rutile germania in P4_2/mnm, tetragonal, potassium replacing germanium
functional: DD-RSH-CAM
remark: a charge may not be stable; the host's gap may be too wide
transition level ε(−/2−) measured from the VBM: 2.73 eV
transition level ε(−/2−) measured down from the CBM: 2.46 eV
transition level ε(2−/3−) measured from the VBM: 2.85 eV
transition level ε(2−/3−) measured down from the CBM: 2.34 eV

Cu3Al in Pmmn, orthorhombic, freestanding nanowire (growth direction [100], diameter 0.47 nm), with the a axis shorter than b, 6 atoms per repeat, as Al2Cu4, 300 K, current along the wire
functional: RPBE on rescaled r2SCAN geometries
remark: not checked against measurements
ballistic conductance Gb: 4.00 G₀
conductance per unit cross-section in the ballistic limit: 1.72 ×10¹⁵ S/m²
conductance per unit cross section relative to bulk in the ballistic limit: 1.70
conductivity relative to bulk at the same constant relaxation time: 1.59

3-layer stack of α-In2Se3-type In2S3 (fourfold side down) in AbBcA BaAcB AbBcA stacking, sites lettered from the bottom, anions in capitals
functional: rev-vdW-DF2
remark: not checked against measurements; rough, as the gap is nearly or fully closed
VBM relative to the vacuum level above: -7.195 eV
E_CBM w.r.t. the vacuum above the top surface: -7.243 eV

clean NiSi(010) surface (indexed in Pnma with b as the shortest axis), F atom (in F2S; bonded to S; F-S 1.62 Å) of reacted SF4 (split into F2S (on Ni) and 2 × F (on Si)), coverage 0.89 per nm²
functional: r2SCAN+rVV10
remark: the thin slab distorts; the surface is metastable, as it has a lower form; other products may be lower
z coordinate relative to the highest non-hydrogen atom of the slab without adsorbate: 2.7 angstrom

α-quartz SiO2(0001) with 9.7 geminal silanols per nm², intact adsorbed InCl3, coverage 0.70 per nm²
functional: r2SCAN on r2SCAN+rVV10 geometries
vacuum-level shift upon adsorption (vs. the adsorbate-free surface): 0.43 eV

binding of neutral C4H6O6 to [Mo(OH)4(H2O)2] in water yielding [Mo(C4H3O6)(OH)(H2O)2] and 3 H2O, ligand, in any protonation state: L-tartrate
functional: r2SCAN-D4/SMD//B3LYP-D4 with 12 explicit outer waters
remark: not checked against measurements, and ωB97M-V/SMD's mean absolute error on binding constants is 2.5 log units
log K value for the reaction at 25 °C: 9.3

gas-phase formation of Ta(OH)2Cl3 and HCl from Ta(OH)Cl4 and H2O by protonolysis
functional: CCSD(T)//ωB97X-D3(BJ)
remark: the same calculation in ωB97M-V missed its lab check on activation energies; its basis overbinds saddles with such heavy atoms, so the barrier is probably too low
enthalpy of activation at 298 K (singlet pathway, from separated reactants): 0.7 kJ mol⁻¹

CH3N(CH3)CH2CHNCH3* → CH3N(CH3)CH2CHNCH2* + H* on the Al-terminated NiAl(100) surface
functional: rev-vdW-DF2
remark: this method missed its lab check
reaction barrier measured from the adsorbed reactant: 0.67 eV
transition-state energy relative to the gas-phase reactant: -2.78 eV

amorphous In-Zn mixed oxide with a molar In-to-Zn ratio of 5:1, In atom (with a share of the trapped electrons; neighbours O at 2.13, 2.15, 2.34 and 2.54 Å; nearest metal In at 2.93 Å; 1.7 Å from the defect) at an O vacancy holding one H (charge -1; as H on metal; the missing O was bonded to 3 In; nearest metals In at 1.7 Å, In at 1.9 Å, In at 2.3 Å, Zn at 3.0 Å and In at 3.8 Å)
functional: r2SCAN ΔSCF
remark: not checked against measurements; a learned potential made the glass; it may ionize in a larger cell; metals trap two of the electrons, and in HSE06 such forms are almost never as stable as charge +1; without the cell's charged background, about 0.2 eV higher per unit of positive charge
In 3d BE shift vs. mean In BE of the defect-free film: -0.50 eV

Ru diffusion along the coincidence interface of Rh(111) with Si-terminated 3C-SiC(111), matched at 4:3 surface cells, rotated by 30°, SiC strained by 0.7% and 0.7%
functional: RPBE
remark: the same calculation in r2SCAN missed its lab check; an idealized interface
Q = E_f + Em along [-101] (E_f = 0 if no defect must form): 3.25 eV
Q = E_f + Em along [1-21] (E_f = 0 if no defect must form): 3.25 eV

TaSi2 in P6222, C40 structure, in shear on (0001) along [-12-10], other stresses relaxed
functional: r²SCAN
relative volume change at 1.4% shear strain: 0.0 %
relative volume change at 3.5% shear strain: 0.0 %
relative volume change at 7% shear strain: 0.1 %
relative volume change at 10.5% shear strain: 0.2 %
relative volume change at 14% shear strain: 0.5 %
relative volume change at 17.5% shear strain: 0.8 %

hydroxylated monoclinic HfO2(-111), with 2.3 terminal OH and 2.3 bridging OH per nm², C atom (in C12H14Hf; bonded to 3 H and C; 2.4 Å above the adsorbate-free surface's top heavy atom) of the adsorbed product of the step O-H* + O-Hf(MeCp)2(OMe)* → (O)2Hf(MeCp)2* + MeOH (earlier: Hf(MeCp)2Me(OMe) binds at O-H and loses Me as CH4), coverage 0.76 per nm²
functional: r2SCAN ΔSCF on r2SCAN+rVV10 geometries
remark: not checked against measurements; the product may have lower forms
core-level C 1s binding-energy shift (relative to C bonded to 3 H and C in gaseous Hf(MeCp)2Me(OMe)): -0.33 eV

Ti substituting for Se in free-standing monolayer InSe
functional: r2SCAN+rVV10
remark: the same atoms are lower as another defect; such values missed their lab check
transition level ε(0/−) measured from the VBM: 2.05 eV
transition level ε(0/−) measured down from the CBM: 0.02 eV
(0/-1) transition level referenced to vacuum: -4.22 eV

clean monoclinic ZrO2 (-111) surface, reaction AlMe2(OiPr) → AlMe(OiPr)* + Me* (dissociative adsorption), 1.33 nm² cell
functional: rev-vdW-DF2//r2SCAN+rVV10
remark: not checked against measurements
energy of adsorption of the unreacted species (exothermic taken as negative): -2.92 eV
ΔE_rxn (separated reactants → product): -2.54 eV
reaction energy from the separated reactants to the product, at the best site found: -2.69 eV

clean GaAs(001)-c(4×4)β, strained by −3.0% in its plane, neutral C atom on As's site, 1.20 nm² cell
functional: rev-vdW-DF2//r2SCAN+rVV10
remark: r2SCAN+rVV10 missed its lab check
layer-8-to-surface segregation energy, negative if favored: 0.93 eV
segregation energy from the eighth atomic layer to the second atomic layer (a fourfold site next to two anions) (negative if favourable): 0.28 eV
segregation energy from the eighth atomic layer to the second atomic layer (a threefold site next to one anion) (negative if favourable): 0.68 eV
segregation energy from the eighth atomic layer to the fourth atomic layer (negative if favourable): -0.36 eV
layer-8-to-layer-6 segregation energy, negative if favored: 0.00 eV

amorphous InGaZnO4, O atom (bonded to 3 In and 1 Zn; 3.39 Å from the defect) at an O vacancy with one H 2.7 Å away (charge -1; as H on metal; the missing O was bonded to 1 In and 2 Zn; the metals nearest to the vacant site are Zn at 1.2 Å, Zn at 1.8 Å, In at 2.3 Å, Ga at 2.9 Å and Ga at 2.9 Å)
functional: r²SCAN
remark: such values missed their lab check; a learned potential made the glass; metals trap two of the electrons, and in HSE06 such forms are almost never as stable as charge +1
¹⁷O NMR quadrupolar coupling parameter C_Q: 2.21 MHz
asymmetry ηQ of the quadrupole coupling tensor: 0.85

wz-AlN containing Mg and Hf at overall cation-site fractions of 12.5% and 12.5%, with the dopants arranged in unbroken columns along [0001], stress-free, Al36Mg6Hf6N48 cell, lowest unconstrained path found for polarization reversal in 48 formula units
functional: HSE06 on r2SCAN+rVV10 geometries
remark: not checked against measurements
transition-state energy for polarization switching, relative to the initial polar state: 71.0 meV per formula unit

Ta2N in P-31m, Sc on Ta's site, rich limits set by the pure elements or spontaneous vacancies, ignoring other compounds
functional: optB86b-vdW on r2SCAN geometries
remark: not checked against measurements
dissolution energy of Sc from bulk Sc (Ta-rich): -0.88 eV
dissolution energy of Sc from bulk Sc (N-rich): -2.42 eV

short-circuited TiN(111)/Al0.67Sc0.33N(0001)/TiN(111) capacitor with a wurtzite film and Ti-terminated electrodes, 8 cation planes thick, ordered alloy with zigzag chains of the rarer cation, rock-salt TiN strained to fit the film, abrupt single-domain model, with Al in place of all the outermost cations at its top interface, polarized away from the top interface, planes counted from the interface that the polarization points away from
functional: r2SCAN+rVV10
remark: not checked against measurements; the electrode is strained by up to 5.6%
Bader charge averaged over the cations in cation plane 7: 2.22 e
Bader charge averaged over the cations in cation plane 8: 1.74 e

shorted capacitor of polar (Pca21) Hf0.5Zr0.5O2 (001) on Ti-ended TiN(111) and under Mo(110), 8 cation planes thick, ordered alloy, rock-salt TiN and bcc Mo strained to fit the film, abrupt single-domain model, polarization counted from cubic fluorite, polarized away from the top interface
functional: PBEsol with a finer k-mesh on r2SCAN+rVV10 geometries
remark: the same calculation in HSE06 missed its lab check; the film became distorted at an interface
electron barrier height for polarization directed away from the interface: 1.28 eV
φBn at the interface where P points from the film into the electrode: 0.29 eV
EF − EV at the interface that the polarisation points away from: 2.72 eV
Φp (P pointing toward the interface): 3.70 eV

PtSSe stacked AbC BaC on a ZrS2 layer, its S side down and Se side up (S-Pt-Se), sites lettered from the bottom, anions in capitals, strained to a common lattice
functional: LDA
remark: not checked against measurements
VBM relative to the vacuum level above: -5.530 eV
E_CBM w.r.t. the vacuum above the top surface: -5.137 eV

Al8SbAs7 in F-43m, cubic, sodium replacing aluminum, an ordered alloy, on the 16e site with 4 As neighbours at a mean 2.48 Å, in the growth that favours it most, with chemical potentials relative to the elements of -0.88 eV for Na and -0.51 eV for Al
functional: r2SCAN with HSE06 band edges
remark: not checked against measurements
formation energy E_f of the defect with charge -1 for a Fermi level at the top of the valence band: 3.45 eV
formation energy E_f of the defect with charge -2 for a Fermi level at the top of the valence band: 4.29 eV
E_form (EF at midgap): 2.62 eV

diffusion of the pair of substitutional S and a vacancy on Si sites along the coincidence interface of tetragonal MoSi2(110) with Si-terminated 3C-SiC(111), matched at 4:9 surface cells, rotated by 0.1°, SiC strained by -2% and -2.3%
functional: GGA-PBEsol
remark: the same calculation in r2SCAN missed its lab check; an idealized interface
activation energy for migration along [-111]: 2.05 eV
migration energy barrier for the in-plane direction perpendicular to [-111]: 2.05 eV
excess migration barrier over bulk for the easiest direction: 0.93 eV
migration barrier in the easiest direction minus the bulk's, plus the segregation energy: -0.70 eV

β-Ga2O3 in C2/m, Sr on Ga's site, on the Ga site with 6 O neighbours at a mean 2.00 Å, net spin 1 μB at charge 0 and 0 μB at charge -1
functional: DD-r2SCAN
remark: the same atoms are lower as another defect; the host also self-traps holes; such barriers missed their lab check, and real ones can be far lower
Marcus barrier height for hole trapping at the defect with charge -1: 0.02 eV

3C-silicon carbide, pair made of oxygen replacing carbon and boron replacing silicon, 3C polytype, charge +1, C3v symmetry
functional: r²SCAN
average B–C bond length over 3 bonds to the defect B: 1.638 angstrom
average O–Si bond length over 3 bonds to the defect O: 1.852 angstrom
net spin magnetic moment: 0 Bohr magnetons

outward B diffusion at Al3Ti(110) (Al-terminated), 1.4 B atoms/nm², from its most stable site 2.15 to 5 Å deep to that up to 2.15 Å deep
functional: r2SCAN+rVV10 + harmonic transition-state theory on rescaled rev-vdW-DF2 geometries and vibrations
remark: not checked against measurements
log₁₀[k(200 °C)/s⁻¹]: -1.2
log₁₀[k(300 °C)/s⁻¹]: 1.2
log₁₀[k(400 °C)/s⁻¹]: 3.0

cubic Y2O3 in Ia-3, Cl on O's site, charge 0, spin 1/2, about C1 symmetry, nucleus: O with 4 Y at 2.21 to 2.28 Å, 4.18 Å from the atom with the most spin
functional: PBEsol on HSE06 geometries
isotropic ¹⁷O HFCC: -12.1 MHz
anisotropic ¹⁷O hyperfine coupling constant b (A∥ = a + 2b): -3.21 MHz
electric quadrupole interaction constant eQV_zz/h of O-17: -0.91 MHz
local spin population from Voronoi analysis: 0.061 electrons

TaN in P-62m, Fe migration by the vacancy mechanism, on Ta's site, paired with a vacancy of Ta, rich limits set by the pure elements or spontaneous vacancies, ignoring other compounds
functional: PBEsol on r2SCAN geometries
remark: the same calculation in r2SCAN missed its lab check; may not be converged with the cell's size; diffusion in real samples may be far faster
Q with thermal equilibrium vacancies (Ta-rich limit): 6.81 eV
Q with thermal equilibrium vacancies (N-rich limit): 4.12 eV

amorphous mixed oxide of indium, gallium and zinc in the atomic proportions 3:2:1, In atom (bonded to 5 O; to 6 O without the defect; 3.79 Å from the defect) at an O vacancy holding one H (charge -1; as H on metal; the missing O was bonded to 4 In; nearest metals In at 1.9 Å, In at 2.1 Å, In at 2.4 Å, In at 2.9 Å and Ga at 3.5 Å)
functional: LAK on r2SCAN geometries
remark: such values missed their lab check, which had only other elements; a learned potential made the glass; it may ionize in a larger cell; metals trap two of the electrons, and in HSE06 such forms are almost never as stable as charge +1
¹¹⁵In NMR quadrupolar coupling parameter C_Q: 302 MHz

a shorted capacitor of monoclinic (P21/c) Hf0.5Zr0.5O2 (001) between RuAl(110) electrodes, 8 cation planes thick, ordered alloy, clamped to the polar phase's lattice, twofold axis a along the polar phase's long axis, CsCl-type RuAl strained to fit the film, abrupt single-domain model, at the narrower of its two interfaces
functional: r2SCAN+rVV10
remark: not checked against measurements
d(outermost film cations–first electrode plane): 2.64 angstrom
rumpling of the electrode's first atomic plane: 0.41 angstrom
Bader charge per unit area of the electrode half nearer the interface: 1.85 e/nm²
average Bader charge of the film's outermost O atoms: -1.37 e
height of the film's outermost O atom relative to its last cation plane: 1.28 angstrom

Ti substituting for Ni at the NiAl(110)/Si-terminated 3C-SiC(111) coincidence interface, substituting for Ni 0.4 Å from the interface plane, one solute atom per 1.16 nm², matched at 10:14 surface cells, rotated by 10.9°, SiC strained by 1.4% and -0.6%
functional: r²SCAN
remark: not checked against measurements; an idealized interface, with no sites tried inside the SiC
bulk-to-segregation-site energy difference for the solute, substitutional in bulk NiAl as reference (negative = exothermic segregation): -2.39 eV

amorphous mixed oxide of indium, gallium and zinc in the atomic proportions 1:4:1, Ga atom (with a share of the trapped electrons; neighbours O at 1.88, 1.92 and 2.06 Å; nearest metal Ga at 2.47 Å; 1.7 Å from the defect) at an O vacancy holding one H (charge -1; as H on metal; the missing O was bonded to 2 Ga and 1 Zn; nearest metals Ga at 1.3 Å, Ga at 1.7 Å, Zn at 2.1 Å, Ga at 3.0 Å and Ga at 3.5 Å)
functional: r²SCAN
remark: such values missed their lab check; a learned potential made the glass; metals trap two of the electrons, and in HSE06 such forms are almost never as stable as charge +1
⁷¹Ga quadrupole coupling C_Q (eQV_zz/h): -30.6 MHz
asymmetry ηQ of the quadrupole coupling tensor: 0.67